We ran r²SCAN+rVV10 on an individual copper adatom on a two-monolayer pseudomorphic palladium film on W(110) (remark: the added element's arrangement is assumed) and found that its shortest distance to an Pd atom at the transition state of the lowest-barrier hop is 2.38 Å, its height above the topmost atom of the clean surface at the saddle point of the lowest-barrier hop is 1.77 Å, its Bader charge at the saddle point for the most favorable hop is 0.25 e and its adatom spin moment magnitude (Hirshfeld) at the lowest-barrier hopping saddle point is 0.00 μ_B.
When a lone molybdenum adatom on a pseudomorphic Pd monolayer film on Cu(100) is calculated with r²SCAN+rVV10 (remark: the adatom is metastable, as it's lower once it enters or rearranges the surface; the adatom is partly embedded, or the surface buckles under it; functionals disagree on its spin; the added element's arrangement is assumed), the closest Pd separation at the energetically most favourable adsorption site is 2.52 Å, the adatom z coordinate at its ground-state site, with the clean surface's topmost atom at z = 0 is 1.65 Å, the atoms-in-molecules (AIM) charge at the lowest-energy site is 0.76 e and the absolute Hirshfeld spin moment of the adatom at its most stable site is 2.85 μ_B.
We ran DFT (PBEsol) on an isolated Mo adatom on Pd(100) (remark: functionals disagree on its spin) and found that its shortest distance to an Pd atom at the transition state of the lowest-barrier hop is 2.26 Å, its height above the topmost atom of the clean surface at the saddle point of the lowest-barrier hop is 1.47 Å, its Bader charge at the saddle point for the most favorable hop is 0.76 e and its adatom spin moment magnitude (Hirshfeld) at the lowest-barrier hopping saddle point is 1.85 μ_B.